Computed values

* gamma-Mg2GeO4, at 3 GPa: WC computed smallest direct gap 3.249 eV; vs experiment: Mg2GeO4 (spinel, Fd-3m): optical gap 5.1 eV (film, spectroscopic ellipsometry)
* TiRuCu2 (P4/mmm, no. 123): MACE-MPA-0 (machine-learned potential) bulk modulus 192 GPa
* Hf3TiS8 (C2/m): DFT (r2SCAN) mean distance from the S site to its 3 nearest neighbours 2.510 Å
* HgWO4 (I41/a): DFT-PBEsol mean electron effective mass 0.53 m_e